With r2SCAN-D4//PBE0-D3(BJ), we obtain for the gas-phase reaction Hf(OMe)4(CO) → Hf(OMe)4 + CO (remark: not checked against measurements) a ΔH_diss(298 K) of the bond of 9.1 kJ mol⁻¹.
Calculations on the metathesis reaction InF3 + SiH2Cl2 → InClF2 + SiH2ClF in the gas phase with PBE0-D3(BJ)//ωB97X-D3(BJ) (remark: not checked against measurements) yield a ΔH of reaction at 298 K of -102.4 kJ mol⁻¹.
With B3LYP-D4/C-PCM with no outer waters, we obtain for the aqueous species Cr(SO4)(H2O)5⁺ (octahedral, quartet, ligand bound by 1 sulfuryl O; ligand, in any protonation state: sulfate) a highest vibrational wavenumber in the harmonic approximation of 3791 cm^-1.
Calculations on Al-Lu divacancy in Al2Lu in Fd-3m with r2SCAN (remark: this method missed its lab check on diffusion in compounds) yield an effective defect formation energy in the stoichiometric compound at 300 °C of 3.36 eV.